Computed values

NbVFe2 [P4/mmm], (110) surface, 5.9 Å film / DFT (PBEsol) (remark: doubtful) / net magnetization 0.34 μB/atom
VIrCoAl [F4̄3m, No. 216] / DFT (PBEsol) / net magnetization 0.50 μB/atom
VAu2 [Cmcm] / DFT (PBEsol) / net magnetization 0.56 μB/atom
Al4Co4Ni4CuAg3 [Immm] / HSE03 (remark: doubtful: it relaxed to a cell whose proportions differ from the given one's by over 8%) / net magnetization 0.45 μB/atom